Simulation summary

| Compound | Symmetry | Case | Theory | Energy of formation [eV per atom] | measured |
|---|---|---|---|---|---|
| Ga17AlO18(AsO4)6 | P1 | - | r2SCANh | -1.90 | - |
| Sn3SiO8 | P3221 | - | r²SCAN | -1.84 | - |
| Cu2MnAl Heusler alloy | Fm-3m | - | r²SCAN | -0.23 | - |
| Mn5Ga6 | C2/m | - | r²SCAN | -0.18 | - |
| Sc3C | R-3m | NSP calculation | r2SCAN+rVV10 | -0.34 | - |
| Mg4FeO5 | C2/m | - | r2SCAN+U+rVV10 | -2.73 | - |
| Sc4SbS3 | R-3m | - | r2SCAN+rVV10 | -1.86 | - |
| HfTi2C3 | P-3m1 | - | r²SCAN | -0.97 | - |
| CaZnSn | P63/mmc | - | r2SCAN+rVV10 | -0.57 | - |
| Cd8Si8Sb15N | C2 | - | HSEsol | 0.04 | - |
| 4Hb-tantalum disulphide | - | - | r2SCAN+rVV10 | -1.21 | TaS2 (hexagonal): formation enthalpy -354 kJ/mol (298 K) |
| Ta2Au | P42/mnm | - | r²SCAN | -0.07 | - |
| BiTeO4 | Cc | - | r²SCAN | -1.25 | - |
| BaCuS3 | P21 | - | r²SCAN | -1.07 | - |
| Mg2ZnS3 | Cmc21 | - | r²SCAN | -1.43 | - |
| Lu7Bi8AlO32 | C2 | - | r²SCAN | -2.11 | - |
| FeZr3I3 | P21/m | - | r2SCAN+rVV10 | -0.67 | - |
| MgHgZn2S4 | I-4 | - | HSE06 | -0.93 | - |
| KAgTeS3 | P21/c | - | r2SCAN+rVV10 | -0.49 | - |
| Nb2CuAl3 | R-3m | - | r²SCAN | -0.49 | - |
| Nb5Rh3 | P63/mcm | - | r²SCAN | -0.23 | - |
| MgHfN2 | I41/amd | - | HSEsol | -1.65 | - |
| La2Cu2Ge3 | Cmcm | - | r²SCAN | -0.68 | - |
| La2ZnO4 | Pnma | - | HSEsol | -2.98 | - |